First-principles data

1. Tl2MnI2Br4 (C2/m, no. 12): r²SCAN+U+rVV10 Vzz(I) 64.8 ×10²¹ V/m², η of the EFG at I 0.02, I quadrupolar coupling magnitude 1077 MHz, maximum iodine nuclear quadrupole resonance (NQR) frequency 323 MHz, Vzz(Br) 29.4 ×10²¹ V/m², η of the EFG at Br 0.01
2. CaYCuSi3 (Fmmm, no. 69): r2SCAN Ca 3d partial density of states at the Fermi level per eV per Ca atom 0.51, Y 4d partial density of states at the Fermi level per eV per Y atom 0.86, Cu 3d partial density of states at the Fermi level per eV per Cu atom 0.073, Si 3p partial density of states at the Fermi level per eV per Si atom 0.17
3. NbMnB4 (P6/mmm, no. 191): r2SCAN formation enthalpy -0.54 eV per atom
4. Y4PSeS2 (P2/m, no. 10): r2SCAN average Bader charge of Y 1.76 e, average Bader charge of P -2.11 e, average Bader charge of Se -1.55 e, average Bader charge of S -1.68 e
5. YbPtGa (Pnma, no. 62): r2SCAN average Bader charge of Yb 1.45 e, average Bader charge of Pt -1.65 e, average Bader charge of Ga 0.20 e
6. Na3In3IrO8 (R-3m, no. 166): r2SCAN width of the fully spin-polarized energy window below the VBM 0.25 eV, conduction band edge splitting ΔEc between spin channels 1.42 eV
7. Ni2Cu2AuZn2 (C2/m, no. 12): r2SCAN density of states at the Fermi energy 0.46 per eV per atom
8. La2YScTe4 (P2/m, no. 10): r²SCAN+rVV10 wavelength of the dip in R(λ) 500 nm, reflectance at the dip minimum 12 %
9. AcPtAl2Ge (I4mm, no. 107): r2SCAN density of states at the Fermi energy 0.26 per eV per atom
10. ordered LiTa0.5Nb0.5RuSi (P-4m2, no. 115): r2SCAN energy above the convex hull 0.0 meV per atom, cohesive energy per atom 5.49 eV per atom, mass per unit volume 8.35 g/cm3, E_form (SOC) -0.559 eV per atom
11. CePt4P2 (Pnma, no. 62): r2SCAN ε2 at 0.5 eV excluding the intraband (Drude) term 52, ε2 at 0.75 eV excluding the intraband (Drude) term 31, ε2 at 1 eV excluding the intraband (Drude) term 26, ε2 at 1.25 eV excluding the intraband (Drude) term 24, ε2 at 1.5 eV excluding the intraband (Drude) term 21, ε2 at 2 eV excluding the intraband (Drude) term 19
12. K2NiMo2O8 (Cmce): r²SCAN+U magnetization M 0.00 μ_B/atom
13. LaNi4In (F-43m, no. 216): r2SCAN absorption cross section per unit volume of a small sphere in water from 400 to 700 nm 17 μm²/μm³, absorption cross section per unit volume of a small sphere in water from 700 to 1350 nm 4.5 μm²/μm³
14. TlFeVS3 (P2_1/m, no. 11): r2SCAN abs(m_spin) on Fe (SOC) 3.05 Bohr magnetons, abs(m_spin) on V (SOC) 1.76 Bohr magnetons
15. Ca3GaN3 (P2_1/c, no. 14): r²SCAN shifted to the HSE06 gap static index of refraction (electronic only) 2.31, ε_inf 5.32, 589 nm refractive index 2.42, optical birefringence (λ → ∞) 0.020, optical birefringence at 589 nm 0.032, Abbe number 15
16. V5Ge3 (P63/mcm): r2SCAN average Bader volume per V atom 11.7 Å^3, average Bader volume per Ge atom 18.8 Å^3
17. NaLi2VSe4 (I-42m): r²SCAN+rVV10 in-plane (ab) electron effective mass 1.7 m₀, electron effective mass along the c axis 2.0 m₀
18. Sc5Re8Si12 (Amm2, no. 38): r2SCAN average Bader charge of Sc 1.57 e, average Bader charge of Re -0.82 e, average Bader charge of Si -0.11 e
19. Sr2MgPd4Ge3 (P-4m2, no. 115): r2SCAN unscreened free-electron (Drude) plasma energy 4.51 eV, minimum unscreened ħω_p over polarizations 3.68 eV, lowest plasmon energy 12.75 eV, −ε′/ε″ (633 nm) 0.79, solar absorptance of an opaque sample 35 %, daylight transmittance of a 10 nm film 44 %
20. KSi2O4(OH) (C2/m, no. 12): r2SCAN average electron effective mass 0.54 m₀
21. BaCeI2Br2 (C2/c): r²SCAN+U formation enthalpy -2.09 eV per atom
22. Mn2Se3 (C2/m): HSE06 computed E_gap 0.00 eV
23. Fr2KAs (P63/mmc): r²SCAN+rVV10 shifted to the HSE06 gap static index of refraction (electronic only) 2.85, ε_inf 8.15, 589 nm refractive index 1.20, optical birefringence (λ → ∞) 0.142, optical birefringence at 589 nm 0.591, photon energy at which the direct absorption coefficient reaches 1 μm⁻¹ 0.67 eV
24. NdMnPO (P4/nmm, no. 129): r2SCAN in-plane (ab) electron effective mass 2.8 m₀, electron effective mass along the c axis 43 m₀